Simulation summary

crystal  space group  case  theory  remark  isotropic ⁵⁹Co hyperfine coupling a [MHz]  axial ⁵⁹Co hyperfine coupling b (A∥ = a + 2b) [MHz]
Si  -  substitutional Co (Co(Si)), charge 0, spin 1/2, about C3v symmetry, nucleus: Co with 4 Si at 2.31 to 2.33 Å, part of the defect and with the most spin  DD-PBE0 on HSE06 geometries  transition-metal guests' couplings missed their lab check; not fully relaxed; may be spin-contaminated; the orbital term is left out, and may be large  -53.7  83.3
monoclinic HfO2  P21/c  Co on Hf's site, charge -2, spin 3/2, about C1 symmetry, nucleus: Co with 6 O at 2.06 to 2.29 Å, part of the defect and with the most spin  HSE06  transition-metal guests' couplings missed their lab check; the orbital term is left out, and may be large  -176  16.0